Calculated properties

With HSE06, we obtain for the (110) surface of Ti2MoFe in P4/mmm (8.5 Å film) a WF of 4.38 eV.
Calculations on the (110) surface of TaIrZn2 in F-43m (13.1 Å film) with MGGAC (remark: doubtful: the cells may differ in a second way, such as a distortion that only some of them made, so their differences needn't come from the stated change) yield a WF of 4.80 eV.
Calculations on the hexagonal SnNi2Zr (10-10) surface in P63/mmc, no. 194 (3.7-Å-thick slab) with PBEsol yield a WF of 3.76 eV.
With LDA, we obtain for the zirconium carbosulfide MAX phase (11-20) surface (6.8-Å-thick slab) a WF of 3.43 eV.